Computed values

Lu2Pd2PBiO2 (space group P4mm) (on the lattice of La2Pd2PBiO2) was studied in r²SCAN, where its min. optical phonon freq. at Γ (imag. as negative) equals 18.56 cm-1.

Within TPSSh, Sc2In3N5 (space group Imm2) is found to have a theoretical electronic band gap of 1.5 eV.